Simulation summary

compound & system & method & remark & energy of the saddle point relative to the starting site, without zero-point energy [eV] \\
\hline
inward transport of atomic hydrogen at the TaSi2 (10-12) facet terminated by silicon & 10 H adatoms per cell (9.8 per nm²), the least tightly bound one going from its lowest-energy absorbed state up to 2.15 Å deep to the lowest-energy one 2.15–4.3 Å deep, the rest staying on the surface & RPBE on rescaled rev-vdW-DF2 geometries & not checked against measurements; metastable, as a structure with another adatom moved lies lower; the saddle leads to a state with another adatom moved; not the effective barrier, as the route passes a lower minimum that would trap the atom & 0.47 \\
outward diffusion of H at the stepped Mo(321) surface & the most weakly bound atom of an adsorbed layer of 10.8 H atoms/nm² (6 per cell), with the others left on the surface, from its most stable site 2.15 to 4.3 Å deep to that up to 2.15 Å deep & RPBE on rescaled rev-vdW-DF2 geometries & not checked against measurements; not the effective barrier, as the route passes a lower minimum that would trap the atom & 0.30 \\
outward hopping of P at the Si termination of CoSi2(111) & P coverage 2.0 nm⁻², lowest-energy subsurface site (depth ≤ 2.58 Å) → lowest-energy adsorption site & r2SCAN+rVV10 on rescaled rev-vdW-DF2 geometries & not checked against measurements; the thin clean slab is slightly more stable with its upper planes slid; metastable, as a structure with a displaced host atom lies over 1 eV lower; the saddle leads to a state with a displaced host atom; not the effective barrier, as the route passes a lower minimum that would trap the atom & 0.04 \\
nitrogen diffusion toward the stepped Rh(211) surface from below & weakest-bound N_ads of 4 per cell (5.6 atoms nm⁻²), starting 2.15–4.3 Å below the surface and ending in the first 2.15 Å below it, both at minimum-energy sites, coadsorbates staying on the surface & RPBE on rescaled rev-vdW-DF2 geometries & not checked against measurements; not the effective barrier, as the route passes a lower minimum that would trap the atom & 1.02 \\
O diffusion into the Ir(100) surface & O areal density 1.7 nm⁻², from the energetically preferred site in the top 2.15 Å to that 2.15–4.3 Å below the surface & BEEF-vdW on rescaled rev-vdW-DF2 geometries & not checked against measurements; the real surface reconstructs, unlike this one; the saddle leads to a state with a displaced host atom; not the effective barrier, as the route passes a lower minimum that would trap the atom & 1.70 \\
outward hopping of B at the Si termination of NiSi2(111) & 2.0 B atoms/nm², from the lowest-energy site at a depth of 2.58–5.16 Å to the lowest-energy site within 2.58 Å below the surface & r2SCAN+rVV10 on rescaled rev-vdW-DF2 geometries & not checked against measurements; the saddle leads to a state with a displaced host atom; not the effective barrier, as the route passes a lower minimum that would trap the atom & 0.20 \\